InGaZnO4 quenched into the amorphous state at 270 K ps⁻¹, In atom (bonded to 5 O; 3.93 Å from the defect) at an O vacancy (charge +2; the missing O was bonded to 2 In and 1 Zn; nearest metals Zn at 2.0 Å, In at 2.5 Å, In at 2.6 Å, Zn at 2.8 Å and Zn at 3.0 Å) by r²SCAN (remark: not checked against measurements; a learned potential made the glass; includes a lasting rearrangement of the glass; without the cell's charged background, about 0.2 eV higher per unit of positive charge; with the core hole its sign may differ) => initial-state contribution to the In 1s binding energy shift from the average over In atoms in the defect-free film 0.19 eV, ΔEB(In 1s, initial state) with respect to the same site in the defect-free cell 0.04 eV
amorphous In-Ga-Zn oxide (In:Ga:Zn = 4:2:3), In atom (bonded to 4 O; to 5 O without the defect; 2.93 Å from the defect) at an O vacancy holding one H (charge +1; as H on metal; the missing O was bonded to 2 In and 1 Ga; nearest metals Ga at 1.6 Å, In at 2.1 Å, In at 2.9 Å, In at 3.1 Å and Ga at 3.2 Å) by r²SCAN (remark: not checked against measurements; a learned potential made the glass; without the cell's charged background, about 0.2 eV higher per unit of positive charge; with the core hole its sign may differ) => initial-state contribution to the In 1s binding energy shift from the average over In atoms in the defect-free film 0.24 eV, ΔEB(In 1s, initial state) with respect to the same site in the defect-free cell 0.02 eV
a-InGaO (In:Ga = 3:1), In atom (bonded to 5 O; to 6 O without the defect; 2.53 Å from the defect) at an O vacancy (charge 0; the missing O was bonded to 3 In and 1 Ga; nearest metals In at 1.9 Å, In at 2.2 Å, In at 2.5 Å, Ga at 3.1 Å and Ga at 3.5 Å) by r²SCAN (remark: not checked against measurements; a learned potential made the glass; it may ionize in a larger cell; includes a lasting rearrangement of the glass; with the core hole its sign may differ) => initial-state contribution to the In 1s binding energy shift from the average over In atoms in the defect-free film 0.30 eV, ΔEB(In 1s, initial state) with respect to the same site in the defect-free cell 0.24 eV
a-InZnO (In:Zn = 1:1), In atom (bonded to 5 O; 3.51 Å from the defect) at an O vacancy (charge 0; the missing O was bonded to 1 In and 3 Zn; nearest metals Zn at 1.5 Å, Zn at 1.7 Å, Zn at 1.7 Å, Zn at 2.7 Å and In at 3.0 Å) by r²SCAN (remark: not checked against measurements; a learned potential made the glass; it may ionize in a larger cell; includes a lasting rearrangement of the glass; with the core hole its sign may differ) => initial-state contribution to the In 1s binding energy shift from the average over In atoms in the defect-free film -0.15 eV, ΔEB(In 1s, initial state) with respect to the same site in the defect-free cell -0.19 eV
a-InGaO (In:Ga = 1:1), In atom (bonded to 5 O; to 6 O without the defect; 2.49 Å from the defect) at an O vacancy (charge +2; the missing O was bonded to 3 In and 1 Ga; nearest metals In at 2.2 Å, Ga at 2.3 Å, In at 2.5 Å, In at 2.6 Å and Ga at 3.8 Å) by r²SCAN (remark: not checked against measurements; a learned potential made the glass; without the cell's charged background, about 0.2 eV higher per unit of positive charge; with the core hole its sign may differ) => initial-state contribution to the In 1s binding energy shift from the average over In atoms in the defect-free film 0.10 eV, ΔEB(In 1s, initial state) with respect to the same site in the defect-free cell 0.15 eV
a-InZnO (In:Zn = 5:1), In atom (neighbours O at 2.07, 2.12, 2.12 and 2.28 Å; H at 1.98 and 2.10 Å; nearest metal Zn at 3.14 Å; 1.98 Å from the defect) at an O vacancy holding two H (charge 0; as two H on metals; the missing O was bonded to 3 In; nearest metals In at 2.0 Å, In at 2.1 Å, In at 2.3 Å, In at 2.8 Å and In at 3.3 Å) by r²SCAN (remark: not checked against measurements; a learned potential made the glass; with the core hole its sign may differ) => initial-state contribution to the In 1s binding energy shift from the average over In atoms in the defect-free film 0.51 eV, ΔEB(In 1s, initial state) with respect to the same site in the defect-free cell 0.49 eV
a-In–Ga–Zn–O with cation ratio In:Ga:Zn = 2:1:3, In atom (bonded to 5 O; 3.13 Å from the defect) at an O vacancy holding one H (charge +1; as H on metal; the missing O was bonded to 1 In and 2 Zn; nearest metals Zn at 2.0 Å, Zn at 2.2 Å, In at 2.5 Å, Zn at 3.0 Å and In at 3.1 Å) by r²SCAN (remark: not checked against measurements; a learned potential made the glass; without the cell's charged background, about 0.2 eV higher per unit of positive charge; with the core hole its sign may differ) => initial-state contribution to the In 1s binding energy shift from the average over In atoms in the defect-free film 0.19 eV, ΔEB(In 1s, initial state) with respect to the same site in the defect-free cell 0.10 eV
amorphous In2O3 (a-In2O3), In atom (bonded to 5 O; 3.32 Å from the defect) at interstitial H (charge +1; as a hydroxyl; nearest metals In at 2.5 Å, In at 2.6 Å, In at 2.9 Å, In at 3.1 Å and In at 3.3 Å) by r²SCAN (remark: not checked against measurements; a learned potential made the glass; the structure isn't a minimum in HSE06; without the cell's charged background, about 0.2 eV higher per unit of positive charge; with the core hole its sign may differ) => initial-state contribution to the In 1s binding energy shift from the average over In atoms in the defect-free film 0.30 eV, ΔEB(In 1s, initial state) with respect to the same site in the defect-free cell 0.16 eV
a-In–Ga–Zn–O with cation ratio In:Ga:Zn = 3:1:2, In atom (with a share of the trapped electrons; neighbours O at 2.03, 2.17 and 2.17 Å; nearest metal In at 2.67 Å; 4.28 Å from the defect) at interstitial H (charge -1; as a hydroxyl; nearest metals Zn at 2.5 Å, Ga at 2.6 Å, Zn at 2.6 Å, Zn at 2.6 Å and In at 2.7 Å) by r²SCAN (remark: not checked against measurements; a learned potential made the glass; it may ionize in a larger cell; metals trap two of the electrons, and in HSE06 such forms are almost never as stable as charge +1; includes a lasting rearrangement of the glass; without the cell's charged background, about 0.2 eV higher per unit of positive charge; with the core hole its sign may differ) => initial-state contribution to the In 1s binding energy shift from the average over In atoms in the defect-free film 0.31 eV, ΔEB(In 1s, initial state) with respect to the same site in the defect-free cell 0.08 eV
a-In–Ga–Zn–O with cation ratio In:Ga:Zn = 10:1:1, In atom (neighbours O at 2.08, 2.13, 2.13 and 2.27 Å; H at 1.84 Å; nearest metal In at 3.31 Å; 1.84 Å from the defect) at an O vacancy holding one H (charge +1; as H on metal; the missing O was bonded to 4 In; nearest metals In at 2.1 Å, In at 2.2 Å, In at 2.3 Å, In at 2.6 Å and In at 3.5 Å) by r²SCAN (remark: not checked against measurements; a learned potential made the glass; without the cell's charged background, about 0.2 eV higher per unit of positive charge; with the core hole its sign may differ) => initial-state contribution to the In 1s binding energy shift from the average over In atoms in the defect-free film 0.50 eV, ΔEB(In 1s, initial state) with respect to the same site in the defect-free cell 0.13 eV
a-In–Ga–Zn–O with cation ratio In:Ga:Zn = 1:3:2, In atom (bonded to 5 O; to 6 O without the defect; 2.38 Å from the defect) at an O vacancy (charge +2; the missing O was bonded to 2 In and 1 Ga; nearest metals Ga at 2.0 Å, Ga at 2.4 Å, In at 2.4 Å, In at 3.0 Å and Ga at 3.0 Å) by r²SCAN (remark: not checked against measurements; a learned potential made the glass; includes a lasting rearrangement of the glass; without the cell's charged background, about 0.2 eV higher per unit of positive charge; with the core hole its sign may differ) => initial-state contribution to the In 1s binding energy shift from the average over In atoms in the defect-free film 0.28 eV, ΔEB(In 1s, initial state) with respect to the same site in the defect-free cell 0.08 eV
a-In–Ga–Zn–O with cation ratio In:Ga:Zn = 3:1:1, In atom (neighbours O at 2.13, 2.14, 2.17, 2.19, 2.29 and 2.37 Å; nearest metal In at 3.32 Å; 3.05 Å from the defect) at interstitial H (charge +1; as a hydroxyl; nearest metals Zn at 2.5 Å, In at 2.7 Å, Zn at 2.7 Å, In at 2.8 Å and Zn at 2.8 Å) by r²SCAN (remark: not checked against measurements; a learned potential made the glass; without the cell's charged background, about 0.2 eV higher per unit of positive charge; with the core hole its sign may differ) => initial-state contribution to the In 1s binding energy shift from the average over In atoms in the defect-free film 0.07 eV, ΔEB(In 1s, initial state) with respect to the same site in the defect-free cell 0.51 eV
a-In–Ga–Zn–O with cation ratio In:Ga:Zn = 1:1:2, In atom (bonded to 5 O; 3.95 Å from the defect) at interstitial H (charge -1; as a hydroxyl; nearest metals Zn at 2.3 Å, Zn at 2.4 Å, In at 2.5 Å, Ga at 2.6 Å and Ga at 2.8 Å) by r²SCAN (remark: not checked against measurements; a learned potential made the glass; it may ionize in a larger cell; metals trap two of the electrons, and in HSE06 such forms are almost never as stable as charge +1; without the cell's charged background, about 0.2 eV higher per unit of positive charge; with the core hole its sign may differ) => initial-state contribution to the In 1s binding energy shift from the average over In atoms in the defect-free film 0.13 eV, ΔEB(In 1s, initial state) with respect to the same site in the defect-free cell 0.02 eV
amorphous In-Ga-Zn oxide (In:Ga:Zn = 2:2:1), In atom (bonded to 6 O; to 5 O without the defect; 3.00 Å from the defect) at interstitial H (charge -1; as a hydroxyl; nearest metals In at 2.6 Å, Ga at 2.7 Å, In at 2.8 Å, In at 2.9 Å and In at 2.9 Å) by r²SCAN (remark: not checked against measurements; a learned potential made the glass; the structure isn't a minimum in HSE06; metals trap two of the electrons, and in HSE06 such forms are almost never as stable as charge +1; includes a lasting rearrangement of the glass; without the cell's charged background, about 0.2 eV higher per unit of positive charge; with the core hole its sign may differ) => initial-state contribution to the In 1s binding energy shift from the average over In atoms in the defect-free film 0.04 eV, ΔEB(In 1s, initial state) with respect to the same site in the defect-free cell 0.01 eV
a-In–Ga–Zn–O with cation ratio In:Ga:Zn = 5:1:3, In atom (bonded to 6 O; 3.35 Å from the defect) at interstitial H (charge +1; as a hydroxyl; nearest metals Zn at 2.4 Å, In at 2.6 Å, Ga at 2.6 Å, In at 2.8 Å and In at 3.1 Å) by r²SCAN (remark: not checked against measurements; a learned potential made the glass; without the cell's charged background, about 0.2 eV higher per unit of positive charge; with the core hole its sign may differ) => initial-state contribution to the In 1s binding energy shift from the average over In atoms in the defect-free film 0.12 eV, ΔEB(In 1s, initial state) with respect to the same site in the defect-free cell 0.16 eV
a-In–Ga–Zn–O with cation ratio In:Ga:Zn = 2:3:1, In atom (bonded to 6 O; 3.88 Å from the defect) at an O vacancy (charge +2; the missing O was bonded to 2 Ga and 1 Zn; nearest metals Zn at 1.6 Å, Ga at 2.4 Å, Ga at 2.7 Å, Zn at 3.5 Å and Ga at 3.5 Å) by r²SCAN (remark: not checked against measurements; a learned potential made the glass; without the cell's charged background, about 0.2 eV higher per unit of positive charge; with the core hole its sign may differ) => initial-state contribution to the In 1s binding energy shift from the average over In atoms in the defect-free film 0.17 eV, ΔEB(In 1s, initial state) with respect to the same site in the defect-free cell 0.34 eV
amorphous In-Ga-Zn oxide (In:Ga:Zn = 1:2:1), In atom (bonded to 5 O; 3.52 Å from the defect) at interstitial H (charge -1; as a hydroxyl; nearest metals Ga at 2.5 Å, Ga at 2.6 Å, Zn at 2.6 Å, In at 2.8 Å and Ga at 2.8 Å) by r²SCAN (remark: not checked against measurements; a learned potential made the glass; it may ionize in a larger cell; metals trap two of the electrons, and in HSE06 such forms are almost never as stable as charge +1; without the cell's charged background, about 0.2 eV higher per unit of positive charge; with the core hole its sign may differ) => initial-state contribution to the In 1s binding energy shift from the average over In atoms in the defect-free film 0.05 eV, ΔEB(In 1s, initial state) with respect to the same site in the defect-free cell 0.11 eV
amorphous In-Ga-Zn oxide (In:Ga:Zn = 2:1:1), In atom (with a share of the trapped electrons; neighbours O at 2.14, 2.16, 2.28 and 2.60 Å; nearest metal In at 2.84 Å; 4.36 Å from the defect) at interstitial H (charge -1; as a hydroxyl; nearest metals Ga at 2.4 Å, In at 2.5 Å, In at 2.6 Å, Zn at 2.7 Å and In at 3.0 Å) by r²SCAN (remark: not checked against measurements; a learned potential made the glass; it may ionize in a larger cell; metals trap two of the electrons, and in HSE06 such forms are almost never as stable as charge +1; without the cell's charged background, about 0.2 eV higher per unit of positive charge; with the core hole its sign may differ) => initial-state contribution to the In 1s binding energy shift from the average over In atoms in the defect-free film 0.51 eV, ΔEB(In 1s, initial state) with respect to the same site in the defect-free cell 0.24 eV
a-In–Ga–Zn–O with cation ratio In:Ga:Zn = 2:1:2, In atom (bonded to 6 O; 2.97 Å from the defect) at interstitial H (charge -1; as H on metal; nearest metals In at 1.8 Å, In at 2.0 Å, In at 3.0 Å, Ga at 3.0 Å and Zn at 3.2 Å) by r²SCAN (remark: not checked against measurements; a learned potential made the glass; usually not the lowest form at this charge; without the cell's charged background, about 0.2 eV higher per unit of positive charge; with the core hole its sign may differ) => initial-state contribution to the In 1s binding energy shift from the average over In atoms in the defect-free film -0.53 eV, ΔEB(In 1s, initial state) with respect to the same site in the defect-free cell -0.03 eV